Computed values

low-cristobalite SiO$_{2}$(101) with 4.9 single silanol groups per square nanometre, reaction O-Ru(EtCp)* + N2H4 → O-Ru(NHNH2)* + EtCpH (co-reactant's ligand exchange; following O-H* + Ru(EtCp)(dmpd) → O-Ru(EtCp)* + Hdmpd; the grafted Ru is bonded to one O and one OH of the surface; dmpd = 2,4-dimethylpentadienyl), 1.63 nm² supercell; transition-state theory on HSE06-D3(BJ)//r2SCAN+rVV10 (remark: r2SCAN+rVV10 missed its lab check on barriers; a spin crossing wasn't calculated; the products lie above the transition state; the reference surface relaxed to a lower form); log10 of the rate constant of crossing the barrier in s⁻¹ (from the adsorbed state, 100 °C) -12.2; log10 of the rate constant of crossing the barrier in s⁻¹ (from the adsorbed state, 200 °C) -7.1; log10 of the rate constant of crossing the barrier in s⁻¹ (from the adsorbed state, 300 °C) -3.7; log10 of the rate constant of crossing the barrier in s⁻¹ (from the adsorbed state, 400 °C) -1.3
H-covered Si(001)-2×1, strained by −3.0% in its plane, reaction SiCl2(g) + H* → SiHCl2* (insertion in a surface bond) at a surface Si atom, 2.22 nm² cell; transition-state theory on HSE06-D3(BJ)//r2SCAN+rVV10 (remark: not checked against measurements); log10 of the rate constant of crossing the barrier in s⁻¹ (from the adsorbed state, 800 °C) 9.3; log10 of the rate constant of crossing the barrier in s⁻¹ (from the adsorbed state, 1000 °C) 9.8